r2SCAN run on FeP3 [Im-3] finished: site moments (Fe) = 0.91 μB
r2SCAN run on YTa2Fe2 [I4/mmm] finished: unscreened plasma energy of free electrons = 3.53 eV, least unscreened plasma energy over polarisations = 3.02 eV, lowest plasmon = 16.02 eV, sunlight absorbed by an opaque piece = 44 %, daylight through a 10 nm film = 20 %, width of hyperbolic range = 0.00 eV